rhombohedral CaHf4S8(01-12) surface (space group R-3m, rhombohedral), 2 S termination above 2 Hf and, on the other side, 2 S termination above CaHf2; DFT (r2SCAN); average surface energy: 0.58 J/m²; average isotropic surface stress (positive = tensile): 0.6 N/m
monoclinic SrCuInS3 (space group P21/m, monoclinic), self-trapped electron polaron; DFT (r2SCAN) (remark: no self-trapped carrier was found); self-trapping energy EST: 0.00 eV
L21-Ni2TiAl(111) surface, half a layer of Ni termination above Al; DFT (r2SCAN); E_vac − EF: 4.10 eV
monoclinic ZnTeI (space group C2/m, monoclinic); r²SCAN+rVV10; average volume per atom: 33.1 Å³ per atom
trigonal BaInGaF6 (space group P3m1, trigonal), Si_Ga; r²SCAN with HSE06 band edges; photoluminescence linewidth at 300 K for recombination of a valence-band hole with the defect in charge state 0: 0.90 eV
tetragonal Li4UO5 (space group I4/m, tetragonal), N_O, on the 2b lattice site at 0, 0, 0.5; r²SCAN with HSE06 band edges; unpaired-spin count for q = +1: 2; unpaired-spin count for q = 0: 1; unpaired-spin count for q = -1: 0.00
C2H5KN3O3PS2 (space group P-1), (1-10) surface, ending in S over half a plane of H and HN; r²SCAN+rVV10; isotropic part of the surface stress tensor (positive for tension): 0.1 N/m
orthorhombic MnTe2(110) surface (space group Pnnm, orthorhombic), Te termination above Te and 2 Mn; DFT (r2SCAN); E_vac − EF: 5.36 eV
TiO2, migration of the tin interstitial, anatase, q = +4; RPA+ on r²SCAN's orbitals (remark: In r2SCAN a form with the displaced host atom further from the guest, or the host further rearranged, lies up to 0.2 eV below the lowest compact form; this method missed its lab check); three-dimensional diffusion barrier: 1.39 eV
Lu2MoO6 (space group I-42m), (101) surface, ending in LuO over O, from the bulk band edges; hybrid DFT (HSE06); CBM depth below vacuum: 3.05 eV
monoclinic Ca5MnO6(51-1) surface (space group C2/m, monoclinic), Ca5MnO6 termination above Ca5MnO6, from the bulk band edges; r²SCAN+U; CBM depth below vacuum: 0.13 eV
TlPrTe2 (space group R-3m), (10-14) surface, ending in Te over TlPr; r²SCAN+rVV10; perpendicular relaxation of the outermost tellurium atoms away from the slab's central plane: 0.01 Å